B3-type AlN with B at 4.17% cation-site occupancy, 0 GPa, Al₄₆B₂N₄₈ quasirandom supercell, single configuration by HSE06 on r²SCAN+rVV10 geometries (remark: not checked against measurements) → VBM position with the wurtzite VBM as zero, anion-aligned -0.17 eV, lowest unoccupied level relative to that of the wurtzite phase, aligned at the anions -1.33 eV
pair of neutral Cr and Se atoms in vacuum, lowest electronic state found, unrestricted calculation by scalar-relativistic LDA (remark: unlike r2SCAN's) → number of spin-up minus spin-down electrons with the atoms 0.7 Å apart 0.00, number of spin-up minus spin-down electrons with the atoms 1 Å apart 0.00, number of spin-up minus spin-down electrons with the atoms 1.1 Å apart 0.00, number of spin-up minus spin-down electrons with the atoms 1.2 Å apart 4, number of spin-up minus spin-down electrons with the atoms 1.5 Å apart 2, number of spin-up minus spin-down electrons with the atoms 1.6 Å apart 2
Pd2Si (P-62m), free-standing 0.9 nm thick (0001) film, 5 atomic layers, both faces Pd/Si-terminated and cut 1.75 Å above the next Pd/Si layer, 300 K, current along [1-100] by RPBE on rescaled r²SCAN geometries (remark: not checked against measurements) → ballistic electrical conductance per unit transverse length 3.79 G₀/nm, specific ballistic conductance G_b/A 0.324 ×10¹⁵ S/m², ballistic conductance per unit area relative to bulk 0.913, conductivity ratio σ/σ_bulk assuming equal, constant relaxation times 0.843
gallium arsenide (F4̄3m), ordered alloy with Cd substituting for 1 of 8 Ga atoms, charge-neutral Ga₇CdAs₈ cell with F4̄3m symmetry, under [111] uniaxial tensile stress, remaining stresses zero by r²SCAN → strain energy at 1% tensile strain 0.7 meV atom⁻¹, strain energy at 2.5% tensile strain 4.5 meV atom⁻¹, strain energy at 5% tensile strain 17.8 meV atom⁻¹, strain energy at 7.5% tensile strain 39.3 meV atom⁻¹, strain energy at 10% tensile strain 68.9 meV atom⁻¹, strain energy at 12.5% tensile strain 104.6 meV atom⁻¹
non-polar orthorhombic HfO₂ (space group Pbcn) doped with 3.12 cat.% Ba and charge-balanced by oxygen vacancies on 1.56% of oxygen sites, in-plane lattice fixed to the polar phase's (111) plane at +3% biaxial strain, most stable orientation of this phase, one Hf₃₁BaO₆₃ special quasirandom structure by r²SCAN+rVV10 (remark: not checked against measurements) → minimum pseudocubic lattice parameter 5.042 Å, intermediate-length cell edge in the pseudocubic setting 5.175 Å, maximum pseudocubic lattice parameter 5.519 Å
interstitial H in amorphous In-Ga-Zn oxide (In:Ga:Zn = 3:1:2), charge -1, as a hydroxyl whose O is bonded to Zn at 1.88 Å, Zn at 1.96 Å, with the next O 2.14 Å from H by r²SCAN (remark: a learned potential made the glass; this method's wavenumbers just missed their lab check) → O-H stretching vibration wavenumber without anharmonic correction 3673 cm⁻¹, d(O–H) 0.967 Å, Bader charge of H 0.57 e
La atom inserted into amorphous Ga₂O₃, total charge +3, E_F halfway between the band edges, sample mean over cells with the metal at each cell's lowest-energy site by r²SCAN+rVV10 on r²SCAN geometries (remark: not checked against measurements; a learned potential made the glass) → solution energy referenced to bulk La -7.76 eV, solution energy (atomic La reference) -11.98 eV
gas-phase reaction ZnCl(NHiPr) → ZnHCl + HN=CMe2 by ωB97M(2)//PBE0-D3(BJ) (remark: not checked against measurements) → enthalpy of reaction at 298 K 87.0 kJ/mol
solid Co(C5Me5)2, molecular crystal, space group Cmce, 2 formula units per primitive cell by PBE0-D4//rev-vdW-DF2 (remark: the same calculation in rev-vdW-DF2 missed its lab check on differences between like compounds; melting and decomposition are ignored; this method overstates metal-organics' vapor pressures, on average over tenfold; the crystal has an imaginary mode; a very soft mode may overstate the entropy and pressure) → decimal logarithm of the saturated vapour pressure in Pa at 25 °C 0.4, decimal logarithm of the saturated vapour pressure in Pa at 100 °C 3.6, decimal logarithm of the saturated vapour pressure in Pa at 150 °C 5.0, decimal logarithm of the saturated vapour pressure in Pa at 200 °C 6.2, T_sub at a vapor pressure of 1 Torr 335 K
gas-phase dissociation GeMeCl2⁺ → GeCl2⁺ + CH3 by ωB97M-V//ωB97X-D3(BJ) (remark: not checked against measurements) → D(0 K) 3.70 eV
gaseous W(CO)4(PH3)⁺, doublet, cation of: tetracarbonyl(phosphine)tungsten by ωB97X-D3(BJ) → Hirshfeld charge on W 0.26 e, least positive Hirshfeld partial charge among the CO ligands 0.07 e, max. signed Hirshfeld charge on one CO ligand 0.13 e, sum of Hirshfeld atomic charges over the phosphine ligand 0.37 e, integrated spin density on the W atom (Hirshfeld partitioning) 0.68, lowest Hirshfeld spin population among the carbonyl ligands 0.01
interstitial metal impurity, Ag, in hydrogenated amorphous Si with 10 at.% H, q = +1, cell-to-cell mean by r²SCAN (remark: a learned potential made the glass) → total magnetic moment in the initial state of migration 0 μB, nearest-neighbor distance of Ag in the initial state of migration 2.26 Å, host strain energy at the start of the migration path -0.19 eV
amorphous indium-zinc oxide (5:1 In:Zn), O atom (bonded to 3 In and 1 Zn at 2.08 to 2.26 Å), pristine, quenched model 2 by r²SCAN with semicore states (remark: such values missed their lab check; a learned potential made the glass; the sign means little, as η is near 1) → ¹⁷O quadrupolar coupling constant C_Q 2.01 MHz
monoclinic hafnium oxide, B interstitial, defect charge -1, C1 point symmetry by PBEsol at r²SCAN's lattice → B–O bond length at the defect 1.409 Å
cuprite (cuprous oxide), interstitial Sn diffusion, path: the lowest for long-range travel, charge +2 by HSE06 (remark: a rival form or path lies close; not checked against measurements) → lowest principal value of the elastic dipole difference, saddle point minus orientation-averaged ground state (positive = expansive) -9.2 eV, intermediate principal value of the saddle-point elastic dipole tensor relative to the orientation-averaged ground state (positive = expansive) -8.9 eV, largest eigenvalue of ΔP_ij = P_ij(saddle) − ⟨P_ij(ground state)⟩ averaged over orientations (positive for lattice expansion) -3.4 eV
SrTiO₃ (perovskite), epitaxial (110) film, 0% in-plane biaxial strain, R3c symmetry by r²SCAN+rVV10 (remark: not checked against measurements; its symmetry isn't settled) → fractional contribution of oxygen to the valence band edge 0.98, fraction of Ti character at the bottom of the conduction band 0.93